Simulation summary

## C26H22Cl2IrN6 (space group P-1, triclinic)
r²SCAN+rVV10 results
Cl-site Vzz: 22.9 ×10²¹ V/m²
Cl quadrupolar asymmetry parameter ηQ: 0.11
Cl quadrupolar coupling constant CQ (absolute value): 45.2 MHz
Cl NQR frequency ν_NQR (highest line): 22.7 MHz

## Au2Y2GeSi (space group P3m1, trigonal)
DFT-r2SCAN results
volume per atom: 20.8 Å^3/atom

## FeRb4TeCl12 (space group P4/mmm, tetragonal)
r²SCAN+U+rVV10 results
magnetic moment: 0.22 μ_B/atom

## Sn3Zn4AuSr2 (space group P-4m2, tetragonal)
DFT-r2SCAN results
ħω_p (intraband, unscreened): 4.41 eV
minimum unscreened plasma energy over polarizations: 2.82 eV
lowest plasmon energy ħω_pl: 11.88 eV
percentage of solar radiation absorbed by an opaque slab: 43 %
visible transmittance T_vis at a film thickness of 10 nm: 19 %
hyperbolic window width: 0.00 eV

## Sc5AsTe5 (space group C2/m, monoclinic)
r²SCAN+rVV10 results
interband contribution to ε2 at 3 eV: 10
interband contribution to ε2 at 5 eV: 7.6

## Al5La10Br4 (space group I4/mcm, tetragonal)
r²SCAN+rVV10 results
mean Bader basin volume V_Bader of La: 27.4 Å³
mean Bader basin volume V_Bader of Al: 32.8 Å³
mean Bader basin volume V_Bader of Br: 30.7 Å³

## CdK2Sb2 (space group C2/m, monoclinic)
r²SCAN+rVV10 results
percentage of solar radiation absorbed by an opaque slab: 65 %
visible transmittance T_vis at a film thickness of 10 nm: 42 %
hyperbolic window width: 0.00 eV
average interband ε₂ between 800 and 2500 nm: 4.5

## C22H20Ag2F6N4O6S2 (space group P-1, triclinic)
r²SCAN+rVV10 results
density of states effective mass of holes: 14 m₀
effective density of states for holes at T = 300 K: 1.3e+21 cm⁻³
VB1–VB2 splitting: 0.10 eV

## PuMgCsS3 (space group Cmcm, orthorhombic)
r²SCAN+rVV10 results
CBM effective mass: 17.00 m₀

## Ta2VC2 (space group C2/m)
DFT-r2SCAN results
product of resistivity and electron mean free path along the least favourable axis: 19.7 ×10⁻¹⁶ Ω m²

## Cs2RbBi (space group P63/mmc)
r²SCAN+rVV10 results
first-neighbor distance r(Rb–Bi): 3.73 Å
nearest-neighbour Cs–Cs distance: 3.95 Å

## CuPd6Fe5 (space group Immm, orthorhombic)
DFT-r2SCAN results
Fe 3d electron count per atom (filled states): 6.5
Fe 3d-band center vs. EF (occupied states): -3.43 eV
Pd 4d electron count per atom (filled states): 9.3
Pd 4d-band center vs. EF (occupied states): -3.50 eV
Cu 3d electron count per atom (filled states): 9.8
Cu 3d-band center vs. EF (occupied states): -2.59 eV

## In2Tl3NaCl6 (space group C2/m, monoclinic)
r²SCAN+rVV10 results
computed smallest direct gap: 1.94 eV
computed band gap including spin-orbit coupling: 1.79 eV

## RbTaSiS5 (space group P-1)
r²SCAN+rVV10 results
atomisation energy per atom including spin-orbit effects: 4.74 eV per atom

## Zn4MgBa2Si3 (space group P-4m2, tetragonal)
DFT-r2SCAN results
interband contribution to ε2 at 0.5 eV: 28
interband contribution to ε2 at 0.75 eV: 17
interband contribution to ε2 at 1 eV: 16
interband contribution to ε2 at 1.25 eV: 15
interband contribution to ε2 at 1.5 eV: 19
interband contribution to ε2 at 2 eV: 20

## In2ScYO6 (space group R3, rhombohedral)
DFT-r2SCAN results
electronic band gap at the r2SCAN level without SOC: 3.38 eV

## Zn3NiY3Ge2 (space group P-62m, hexagonal)
DFT-r2SCAN results
λ_dip (reflectance): 420 nm
reflectance at the dip: 43 %

## SnInPt5 (space group P4/mmm, tetragonal)
DFT-r2SCAN results
In-site Vzz: -1.23 ×10²¹ V/m²
In quadrupolar asymmetry parameter ηQ: 0.00
In quadrupolar coupling constant CQ (absolute value): 23.0 MHz
In NQR frequency ν_NQR (highest line): 3.83 MHz
Sn-site Vzz: -6.07 ×10²¹ V/m²
Sn quadrupolar asymmetry parameter ηQ: 0.00

## Pt3Ni8Nb (space group P3m1, trigonal)
DFT-r2SCAN results
site-resolved magnetic moment (Nb): -0.08 Bohr magnetons

## Sr4Ca (space group C2/m)
DFT-r2SCAN results
mean Bader basin volume V_Bader of Sr: 48.4 Å³
mean Bader basin volume V_Bader of Ca: 75.2 Å³

## Zn3Pd4Y (space group R-3m, rhombohedral)
DFT-r2SCAN results
interband contribution to ε2 at 3 eV: 8.8
interband contribution to ε2 at 5 eV: 5.5

## AlAu4Mg5 (space group P4/mmm, tetragonal)
DFT-r2SCAN results
total DOS at the Fermi energy calculated with SOC: 0.30 per eV per atom

## Hf2CoIn (space group C2/m)
DFT-r2SCAN results
In quadrupolar coupling constant CQ (absolute value): 363 MHz
In NQR frequency ν_NQR (highest line): 60.5 MHz

## CsCaSbI6 (space group P312)
r²SCAN+rVV10 results
first-neighbor distance r(Sb–I): 3.03 Å
first-neighbor distance r(Ca–I): 3.12 Å
first-neighbor distance r(Cs–I): 3.75 Å